Simulation summary

* gaseous MoCl5(hmds), name: (bis(trimethylsilyl)amido)pentachloromolybdenum: binary-encounter-Bethe (BEB) theory on G0W0 levels//ωB97X-D3(BJ) (remark: not checked against measurements) Maxwellian electron-impact ionization rate coefficient at Te = 2 eV 1.2e-15 m³/s, Maxwellian electron-impact ionization rate coefficient at Te = 3 eV 1.1e-14 m³/s, Maxwellian electron-impact ionization rate coefficient at Te = 5 eV 7.2e-14 m³/s, Maxwellian electron-impact ionization rate coefficient at Te = 10 eV 3.7e-13 m³/s
* amorphous In-Zn-O with In:Zn = 1:2, In atom (neighbours O at 2.06, 2.10, 2.12, 2.18 and 2.23 Å; nearest metal Zn at 3.11 Å; 2.41 Å from the defect) at an O vacancy holding one H (charge 0; as H on metal; the missing O was bonded to 1 In and 3 Zn; nearest metals Zn at 2.0 Å, Zn at 2.3 Å, Zn at 2.3 Å, In at 2.4 Å and Zn at 2.7 Å): HSE06 on r²SCAN geometries (remark: a learned potential made the glass; it may ionize in a larger cell; this form is never the stable one in HSE06) s-orbital spin population in the atom's PAW sphere 0.002 electrons, p contribution to the atom's net spin in its projector augmented-wave (PAW) sphere 0.001 electrons, d-orbital spin population in the atom's PAW sphere 0.002 electrons
* ZrO2 + 6.25 at.% Ba (cation basis), orthorhombic Pbca, antipolar, with 3.12% of O sites empty to balance the dopant charge, film constrained in plane to the (111) net of the polar phase, biaxially strained by 0%, own lowest-energy orientation, alloy modeled by one Zr30Ba2O62 SQS: LDA (remark: not checked against measurements) smallest pseudocubic lattice constant 4.987 Å, intermediate axis length of the pseudocubic unit cell 5.097 Å, pseudocubic long-axis length 5.258 Å
* a-SiO2 with 4.1 surface OH sites per nm², band of the bend of OH bonded to Si (mixed with the Si-O stretch of OH bonded to Si; the lower in wavenumber of 2 such; one mode per cell) at the reacting site before the step O-H* + O-Hf(C5H5)(NMe2)2* → (O)2Hf(C5H5)(NMe2)* + HNMe2 (earlier: HfCp(NMe2)3 binds at O-H and loses NMe2 as HNMe2), 1.5 nm² surface cell: r²SCAN+rVV10 (remark: not checked against measurements; one small patch, and a learned potential made the glass) IIR per cell (E ⊥ surface) 3.6 km/mol
* Hf-doped Σ7 (321)[-111] symmetric tilt grain boundary in bcc Mo, area per solute atom of 0.93 nm²: r²SCAN (remark: only its sign was checked against measurements) Rice-Wang embrittlement energy per solute atom, signed negative for embrittlers and positive for cohesion enhancers, solute at its lowest-energy site on either fracture surface 0.13 eV, solute-induced change in work of separation, with the solute at its most stable site on either fracture surface 0.02 J/m²
* amorphous Ga-Zn oxide (Ga:Zn = 2:1), Ga atom (bonded to 4 O; to 5 O without the defect; 2.41 Å from the defect) at an O vacancy with one H 2.2 Å away (charge -1; as H on metal; the missing O was bonded to 2 Ga and 1 Zn; the metals nearest to the vacant site are Ga at 1.2 Å, Zn at 1.9 Å, Ga at 2.4 Å, Ga at 2.7 Å and Zn at 3.1 Å): LAK on r²SCAN geometries (remark: such values missed their lab check; a learned potential made the glass; metals trap two of the electrons) ⁷¹Ga quadrupole coupling C_Q (eQV_zz/h) 17.3 MHz
* bare monoclinic HfO2(001), surface Hf atom (bonded to 6 O, and to F of the adsorbate; 1.1 Å below the adsorbate-free surface's top heavy atom; Hf-O 1.92 to 2.62 Å, Hf-adsorbate F 2.31 Å) beside reacted hexafluorobutadiene (split into C4F4 (on Hf and O) and 2 × F (on Hf)), coverage 0.95 per nm²: r²SCAN ΔSCF on r²SCAN+rVV10 geometries (remark: its lab check passed, but had no case like this; the surface is metastable, as it has a lower form; other products may be lower; less sure for a transition metal in a compound) Hf 4f7/2 binding energy shift relative to the substrate peak 0.19 eV, initial-state term of ΔEB(Hf 4f7/2) relative to the substrate line 0.00 eV, Hf 4f7/2 final-state shift vs. the substrate line 0.19 eV
* dissociation of adsorbed CH3OH into adsorbed CH2OH and H on PF3-precovered Ru(0001) (2.9 PF3 per nm²), supercell area of 1.02 nm²: harmonic transition-state theory on r²SCAN+rVV10//rev-vdW-DF2 (remark: the same calculation in rev-vdW-DF2 missed its lab check on clean surfaces' barriers) log10 kf(200 °C) in s⁻¹ 6.4, log10 kf(300 °C) in s⁻¹ 7.4, log10 kf(400 °C) in s⁻¹ 8.2, common logarithm of the rate constant of the back reaction in s⁻¹ per site, at 300 °C and unit coverages 5.5